Crystal & Space group & System & Theory & Remark & Result \\
\hline
AlGaBN3 & #44 & - & PBEsol+D3(BJ)-ATM & - & longitudinal speed of sound in a polycrystal 9.746 km/s; transverse speed of sound in a polycrystal 5.625 km/s; elastic Debye temperature 895.0 K \\
PdSe2Br6 & P-1 & at 4 GPa & GW (G₀W₀@r2SCAN) & - & calculated smallest direct gap 1.810 eV \\
barium disilicide (BaSi2) & #212 & -2% (111) biaxial strain & hybrid DFT (HSE06) & - & lowest optical phonon at the zone centre (negative if imaginary) 58.38 cm⁻¹ \\
PbSnMgAs2 & #8 & - & AM05 & doubtful: it includes the strain energy of another functional's geometry & energy of mixing from MgSn2As2 and MgPb2As2 in the R-3m structure 5.681 meV/atom \\
Al2GaP2As & #119 & - & GFN1-xTB (tight binding) & - & lowest optical phonon at the zone centre (negative if imaginary) 77.60 cm⁻¹ \\
In7N3As3Sb & Imm2 & - & DFT (PBEsol) & - & lowest optical phonon at the zone centre (negative if imaginary) 24.16 cm⁻¹ \\
GaAl2In3N6 & #12 & - & HISS & - & calculated smallest direct gap 3.383 eV; hole mass (harmonic mean over directions) 0.538 m_e \\
C11b AlCr2 & - & [100] axis strained uniaxially by +1% & PET-OMat-S (machine-learned potential) & - & volume 12.9 Å³ per atom \\